Simulation summary

According to HSE06 (partly with r2SCAN force constants) + T-matrix and Boltzmann transport, the phosphorus interstitial (P_i) in beta-silicon nitride (charge +2, 1 unpaired electron, no free-carrier scattering, 1e20 defects/cm³) (remark: the same calculation in r2SCAN missed its lab check on dopants that give free carriers; the defect's scattering is probably a little low; leaves out scattering by the defect's spin or reorientation; this method makes the pure crystal's conductivity far too high) has a mean phonon relaxation rate due to defect scattering at 2 THz of 1.2 ns⁻¹, a mean phonon relaxation rate due to defect scattering at 3 THz of 17 ns⁻¹, a mean phonon relaxation rate due to defect scattering at 4 THz of 90 ns⁻¹, a mean phonon relaxation rate due to defect scattering at 6 THz of 75 ns⁻¹, a mean phonon relaxation rate due to defect scattering at 8 THz of 110 ns⁻¹ and a mean phonon relaxation rate due to defect scattering at 12 THz of 100 ns⁻¹.
At the r2SCAN + T-matrix and Boltzmann transport level, an antimony atom occupying a zinc lattice site (Sb_Zn) in wurtzite zinc oxide [P63mc] (charge +2, 1 unpaired electron, no free-carrier scattering, 1e20 defects/cm³) (remark: this method missed its lab check on dopants that give free carriers; the defect's scattering is probably a little low; leaves out scattering by the defect's spin or reorientation; the longest shear waves are probably too slow) shows a mean phonon relaxation rate due to defect scattering at 0.5 THz of 3.7 ns⁻¹ and a mean phonon relaxation rate due to defect scattering at 1 THz of 160 ns⁻¹.
At the HSE06 (partly with r2SCAN force constants) + T-matrix and Boltzmann transport level, N on Se's site in zinc-blende ZnSe [F-43m] (charge -1, no free-carrier scattering, 1e20 defects/cm³) (remark: the same calculation in r2SCAN missed its lab check on dopants that give free carriers; the defect's scattering is probably a little low) shows a mean phonon relaxation rate due to defect scattering at 0.5 THz of 0.033 ns⁻¹, a mean phonon relaxation rate due to defect scattering at 1 THz of 0.75 ns⁻¹, a mean phonon relaxation rate due to defect scattering at 1.5 THz of 5.4 ns⁻¹, a mean phonon relaxation rate due to defect scattering at 2 THz of 30 ns⁻¹ and a mean phonon relaxation rate due to defect scattering at 3 THz of 100 ns⁻¹.
According to PBEsol (partly with r2SCAN force constants) + T-matrix and Boltzmann transport, Ti on C's site in 4H-SiC [P63mc] (4H polytype, hexagonal (h) C site, charge +1, 1 unpaired electron, Ti relaxed off the site, like an interstitial beside a vacancy, no free-carrier scattering, 1e20 defects/cm³) (remark: the same calculation in r2SCAN missed its lab check on dopants that give free carriers; the defect's scattering is probably a little low; leaves out scattering by the defect's spin or reorientation; from a small supercell, whose images affect the defect strongly) has a mean phonon relaxation rate due to defect scattering at 2 THz of 0.77 ns⁻¹, a mean phonon relaxation rate due to defect scattering at 3 THz of 5.5 ns⁻¹, a mean phonon relaxation rate due to defect scattering at 4 THz of 46 ns⁻¹, a mean phonon relaxation rate due to defect scattering at 6 THz of 140 ns⁻¹, a mean phonon relaxation rate due to defect scattering at 8 THz of 210 ns⁻¹ and a mean phonon relaxation rate due to defect scattering at 12 THz of 200 ns⁻¹.